crystal, system, method, remark, result
H-terminated Si0.5Ge0.5(100)-(2×1) (one H per dimer atom), "F atom (bonded to Si of the surface) of reacted XeF2 (split into Xe (with no bond to the surface), F (on Si) and F (on Ge)), 0.82 nm⁻² coverage", r²SCAN ΔSCF on r²SCAN+rVV10 geometries, "its lab check passed, but had no case like this; one random arrangement of the alloy; other products may be lower", "F 1s core ionization energy (relative to the vacuum level of the surface with no adsorbate, calibrated using one experimental peak) 690.48 eV"
H-covered Si(110), "reaction Si3H8(g) + H* → SiH3* + Si2H6(g) (exchange with a surface group; the molecule's Si atom gives one of its own H atoms to the leaving group, and takes the surface's) at a surface Si atom, surface supercell of 1.25 nm²", transition-state theory on ωB97M-V//r²SCAN+rVV10 with a CCSD(T) cluster correction, not checked against measurements, log10 of the rate coefficient in s⁻¹ for crossing the barrier out of the adsorbed state at 800 °C 3.4; log10 of the rate coefficient in s⁻¹ for crossing the barrier out of the adsorbed state at 1000 °C 4.8
porous organosilicate glass (SiCOH) with a CH3:Si ratio of 2:3 (Si27C18O45H54 model), "one HCl molecule, min.-energy site, 1 cell, d(center–nearest atom) = 2.74 Å in pristine glass, min. contact d(H···O) = 1.79 Å", PBE0-D3(BJ) on r²SCAN+rVV10 geometries, not checked against measurements; the glass is a bond-switching model, "E_sol (vs. free gas, < 0 if bound) -0.43 eV"
Gd-doped polar orthorhombic Hf0.5Zr0.5O2 (Pca2₁) with Gd on 6.25% of cation sites and charge-compensating vacancies on 1.56% of O sites, "(001) film, -2% biaxial strain, Hf15Zr15Gd2O63 SQS cell, homogeneous polarization switching with polar and spacer layers interchanged", r²SCAN+rVV10, 4f levels left out, volume per cation site at the transition state 33.01 Å3; calculated energy gap (at the transition state) 4.03 eV
the reaction SiHCH3* → SiCH3* + H* on Si-terminated Mo3Si(110), -, harmonic transition-state theory on optB88-vdW//rev-vdW-DF2, the same calculation in rev-vdW-DF2 missed its lab check on barriers, log10 of the forward rate constant in s⁻¹ at 200 °C 10.1; log10 of the forward rate constant in s⁻¹ at 300 °C 10.8; log10 of the forward rate constant in s⁻¹ at 400 °C 11.2
InP, antimony on the indium site (Sb_In), DD-RSH-CAM, -, maximum stable charge state 2 e; lowest stable charge state 0.00 e
gas-phase dissociative ionization e⁻ + Ge(NHMe)(NEtMe) → Ge(NHMe)⁺ + NEtMe + 2 e⁻, -, B2GP-PLYP-D3(BJ)//ωB97X-D3(BJ), not checked against measurements, thermochemical threshold at 0 K 9.69 eV
gas-phase oxidative addition Mo(CH2CHCH2)Cp(CO) + H2 → MoH2(CH2CHCH2)Cp(CO), -, transition-state theory with Eckart tunneling on PBE0-D3(BJ)//ωB97X-D3(BJ), "the same calculation in ωB97M-V missed its lab check on rates; in ωB97M-V at 300 °C it's limited by collisions, so only an upper bound; overstated, as the saddle lies below the reactants; may be far slower at low pressure", log10 of the high-pressure-limit rate constant (cm³ molecule⁻¹ s⁻¹) at 100 °C -8.8; log10 of the high-pressure-limit rate constant (cm³ molecule⁻¹ s⁻¹) at 200 °C -8.8; log10 of the high-pressure-limit rate constant (cm³ molecule⁻¹ s⁻¹) at 300 °C -8.7; log10 of the high-pressure-limit rate constant (cm³ molecule⁻¹ s⁻¹) at 400 °C -8.7
the gas-phase dissociative ionization e⁻ + GaH(OEt) → Ga(OEt) + H⁺ + 2 e⁻, -, r²SCAN-D4//ωB97X-D3(BJ), not checked against measurements, thermochemical threshold at 0 K 14.81 eV
isolated neutral Si–Re atom pair, "lowest-energy state found, classical scattering from the repulsive branch, as a function of c.m. collision energy", scalar-relativistic PBE0, not checked against measurements, diffusion cross section at 100 eV 3.93 Å²; diffusion cross section at 300 eV 2.42 Å²; diffusion cross section at 1000 eV 1.26 Å²; diffusion cross section at 3000 eV 0.642 Å²
wurtzite GaN with Zn on 4.17% of the cation sites and O on 4.17% of the anion sites, "stress-free, one quasi-random Ga46Zn2N46O2 cell", r²SCAN+rVV10, -, "(Z*11 + Z*22)/2 of O, mean, with axis 3 along c -2.55 e; mean Born dynamical charge of O along [0001] or [001] (c axis) -2.77 e"
pristine (-111) facet of m-HfO2, "F atom (in F5W; bonded to W; F-W 1.86 Å; one of 2 alike) of reacted WF6 (split into F5W (on Hf and O) and F (on Hf)), 0.76 nm⁻² coverage", PBEsol ΔSCF on r²SCAN+rVV10 geometries, "its lab check passed, but had no case like this; other products may be lower", "F 1s core ionization energy (relative to the vacuum level of the surface with no adsorbate, calibrated using one experimental peak) 689.65 eV"
B1 LuS, relaxed using the r2SCAN functional, DFT-HSE06, -, "ρ₀ × λ, isotropic constant electron mean free path 9.40 ×10⁻¹⁶ Ω m²"
gaseous AlMe(NH3), name: ammine(methyl)aluminium, CCSD(T)//ωB97X-D3(BJ), not checked against measurements, vertical ionisation energy (VIE) 6.64 eV; IP_ad 6.35 eV
initially clean Ni(111) after adsorption of 1.6 Cl atoms per nm², "reaction HCl(g) → Cl(surface) + 1/2 H2(g), cell area 0.62 nm²", r²SCAN+rVV10, this method missed its lab check, mean differential reaction energy over the range from zero to this coverage -1.60 eV
"In-Ga-Zn oxide (amorphous, 1:1:2 metal atomic ratio)", "Zn atom (bonded to 4 O; 3.92 Å from the defect) at an O vacancy (charge 0; the missing O was bonded to 2 In and 2 Zn; nearest metals Zn at 1.7 Å, In at 1.8 Å, In at 2.5 Å, Zn at 2.6 Å and Zn at 3.5 Å)", HSE06 on r²SCAN geometries, such values missed their lab check; a learned potential made the glass, ⁶⁷Zn quadrupole coupling constant (C_Q) 20.5 MHz